{"compound": "TiGeSn2S4Se4", "space_group": "P1", "method": "optB88-vdW", "remark": "doubtful: it includes the strain energy of another functional's geometry", "energy of mixing from GeSnS2Se2 and TiSnS2Se2 in the Cm structure [meV/atom]": 4.035}
{"compound": "CaP4", "space_group": "P21/c", "method": "PBEsol", "remark": "doubtful: the gap is so narrow that the bands may be inverted", "electron effective mass [m_e]": 0.72}
{"compound": "γ-N", "system": "at p = 3 GPa", "method": "CHGNet 0.3.0+D3(BJ) (machine-learned potential)", "volume [Å³/atom]": 14.7}
{"compound": "ScGe2TaO8", "space_group": "I-4m2", "method": "r²SCAN", "hole mass (harmonic mean over directions) [m_e]": 2.745}
{"compound": "MgZn2In2O6", "space_group": "R3m, No. 160", "system": "ε_biax = +2% in the (11-20) plane, all other strains zero", "method": "HSE06", "calculated band gap [eV]": 2.53}
{"compound": "Cu2PS4", "space_group": "I-42m, No. 121", "system": "(001) plane strained biaxially by +1.2%", "method": "PBEsol", "density of states within about 0.2 eV of the Fermi level [states/eV per atom]": 0.889, "energy relative to the unstrained cell [meV/atom]": 0.419, "mean in-plane stress, positive in tension [GPa]": 0.265}
{"compound": "TmBi2O4Br", "space_group": "P4/mmm, No. 123", "system": "(001) plane strained biaxially by -1.5%", "method": "PBEsol", "magnetic moment [μB/atom]": 0.25}
{"compound": "KNaSn2Br6", "space_group": "R3", "method": "TASK", "electron effective mass [m_e]": 0.87}
{"compound": "ordered Zr2Fe2Al0.5Ga0.5", "space_group": "C2/m, No. 12", "method": "SevenNet-l3i5 (machine-learned potential)", "formation energy [eV/atom]": -0.42}
{"compound": "Co3Si", "space_group": "Pm-3m", "system": "+0.75% biaxial strain in the (111) plane", "method": "r²SCAN", "density of states within about 0.2 eV of the Fermi level [states/eV per atom]": 0.771, "mean Fermi velocity [10⁵ m/s]": 3.460, "spin polarisation near the Fermi level [%]": -44.72, "largest spin moment on one atom [μB]": 1.602, "energy relative to the unstrained cell [meV/atom]": 1.487, "mean in-plane stress, positive in tension [GPa]": 3.033}
{"compound": "Y2CuIn", "space_group": "P4/mmm, No. 123", "method": "PET-OMAD-S (machine-learned potential)", "formation energy [eV/atom]": -0.39}
{"compound": "ordered Ta0.5Nb0.5SiC2", "space_group": "P3m1, No. 156", "method": "PET-OMat-S (machine-learned potential)", "bulk modulus [GPa]": 187}
{"compound": "ordered Cd0.625Hg0.375S", "space_group": "P3m1, No. 156", "system": "ε_biax = -3% in the (0001) plane, all other strains zero", "method": "PBEsol", "energy relative to the unstrained cell [meV/atom]": 20.36, "mean in-plane stress, positive in tension [GPa]": -4.611}
{"compound": "V2Ni", "space_group": "Fmmm, No. 69", "method": "LDA", "formation energy [eV/atom]": -0.16}
{"compound": "In2GeS", "space_group": "R-3m, No. 166", "method": "PBEsol", "bulk modulus [GPa]": 63}
{"compound": "MgRhCu2", "space_group": "I-4m2, No. 119", "system": "at the lattice parameters of MgAgCu2", "method": "r²SCAN", "resistivity at 300 K [μΩ cm]": 13.6}
{"compound": "ordered Mg0.5Cd0.5SnSb0.5As1.5", "space_group": "Cm, No. 8", "method": "PBEsol", "formation energy [eV/atom]": -0.12}
{"compound": "Ti2CuAg3", "space_group": "P-6m2", "system": "+1.5% biaxial strain in the (11-20) plane", "method": "r²SCAN", "lowest optical phonon at the zone centre (negative if imaginary) [cm⁻¹]": 36.82}
{"compound": "EuAgTeF", "space_group": "P4/nmm, No. 129", "method": "SevenNet-0 (machine-learned potential)", "elastic constant C44 [GPa]": 18.38, "Poisson's ratio (Hill average)": 0.354, "longitudinal speed of sound in a polycrystal [km/s]": 3.195, "transverse speed of sound in a polycrystal [km/s]": 1.519, "elastic Debye temperature [K]": 180.1}
{"compound": "PtAg2CuAl4", "space_group": "P3m1, No. 156", "method": "HSE06", "remark": "without LO-TO splitting", "highest zone-center phonon [cm-1]": 345}
{"compound": "Al2Se5", "space_group": "C2/m", "system": "-3% uniaxial strain along [010]", "method": "r²SCAN+D3(BJ)", "lattice constant a [Å]": 12.82, "lattice constant b [Å]": 3.661, "lattice constant c [Å]": 9.143, "density [g/cm³]": 4.340, "mean distance to the nearest neighbour [Å]": 2.403, "shortest distance from Se to its first shell of neighbours [Å]": 2.333}
{"compound": "CaAuZn2", "space_group": "R3m, No. 160", "method": "PET-MAD-S 1.6 (machine-learned potential)", "lowest optical phonon at the zone centre (negative if imaginary) [cm⁻¹]": 49.48}
{"compound": "FrYS2", "space_group": "P63/mmc", "method": "r²SCAN", "static dielectric constant": 11.8}
{"compound": "La6TeS12", "space_group": "R-3, No. 148", "method": "HSE06", "electron effective mass [m_e]": 0.44}